First-principles data

HSE06 predicts that La on Si's site near the interface of SiO2 on Si3N4 (1.8 Å into the amorphous SiO2 from interface 2, at a site bonded to 1 N + 3 O) (remark: one site in one model; this method missed its lab check) has an isotropic part of the 14N hyperfine tensor at the atom with the largest spin, charge state 0 of 24.3 MHz. HSE06 gives interstitial N near the interface of amorphous Al2O3 on amorphous InGa3Zn2O8 (0.7 Å into the amorphous InGa3Zn2O8 from interface 2, bonded to 1 In + 2 O at charge +3, bonded to 1 Ga + 1 O + 2 Zn at charge -1) (remark: one site in one model; this method missed its lab check) an isotropic part of the 14N hyperfine tensor at the atom with the largest spin, charge state +1 of 19.1 MHz. HSE06 predicts that N on O's site with added F near the interface of amorphous Al2O3 on amorphous InGaZnO4 (6.5 Å into the amorphous InGaZnO4 from interface 1) (remark: one site in one model; its depth differs with its charge; this method missed its lab check) has an isotropic part of the 14N hyperfine tensor at the atom with the largest spin, charge state +5 of 132.7 MHz. HSE06 gives an O vacancy with added N near the interface of amorphous HfO2 on amorphous Al2O3 (0.1 Å into the amorphous Al2O3 from interface 1) (remark: one site in one model; the defect moves or rebonds away from this site; its depth differs with its charge; this method missed its lab check) an isotropic part of the 14N hyperfine tensor at the atom with the largest spin, charge state +4 of 53.5 MHz. HSE06 gives a V_O–N pair near the SiO2/GaN heterointerface on the polar faces (0.7 Å into the amorphous SiO2 from interface 1, the Ga face, (0001), of GaN against SiO2) (remark: one site in one model; this method missed its lab check) an isotropic part of the 14N hyperfine tensor at the atom with the largest spin, charge state 0 of 29.1 MHz. HSE06 gives a Ga vacancy near the interface of HfO2 on GaN(0001) (6.1 Å into the GaN from interface 1, the Ga face, (0001), of GaN against HfO2, at a site bonded to 4 N) (remark: one site in one model; the defect moves or rebonds away from this site; this method missed its lab check) an isotropic part of the 14N hyperfine tensor at the atom with the largest spin, charge state +2 of 66.8 MHz. HSE06 gives the oxygen vacancy with added NH near the interface of orthorhombic Hf0.5Zr0.5O2(100) on amorphous Al2O3 (0.7 Å into the amorphous Al2O3 from interface 1) (remark: one site in one model; this method missed its lab check) an isotropic part of the 14N hyperfine tensor at the atom with the largest spin, charge state +1 of 31.5 MHz. HSE06 predicts that O_i near the Al2O3/GaN(0001) interface (2.2 Å into the GaN from interface 1, the Ga face, (0001), of GaN against Al2O3, bonded to 4 Ga at charge +2, bonded to 3 Ga at charge -2) (remark: one site in one model; this method missed its lab check) has an isotropic part of the 14N hyperfine tensor at the atom with the largest spin, charge state -1 of 27.7 MHz.